Simulation summary

When SnTe (Pnma) is calculated with HSE06, the calculated energy gap is 0.27 eV. In the lab, SnTe (phase not stated) shows a band gap of 0.3 eV (4 K, approximate).
When GeCl (R-3m) is calculated with HSE06, the calculated energy gap is 0.97 eV.
We ran DD-r²SCANH with spin-orbit coupling on scheelite SrWO4 (I41/a) and found that its calculated energy gap is 7.53 eV.
When MgBe2N2 (P-3m1) is calculated with HSE06, the calculated energy gap is 5.41 eV.
We ran HSE06 on Sb8S3 (R-3m) and found that its calculated energy gap is 0.00 eV.
We ran HSE06 on YGa3N4 (Cm) and found that its calculated energy gap is 2.52 eV.
We ran evGW0 on ordered Mg0.5Zn0.5O (P3m1) and found that its calculated energy gap is 4.70 eV. Measurements on Mg0.5Zn0.5O (alloy) find a band gap of 4.5 eV (film, metastable solid solution).
When BiInS2 (R-3m) is calculated with HSE06, the calculated energy gap is 0.00 eV.